{"formula": "Sr3CaFe4O12", "sg": "Amm2", "case": "neutral Sr vacancy (site 3 of 3), 40-atom cell, from the pure elements", "xc": "PBEsol", "defect formation energy [eV]": 7.94}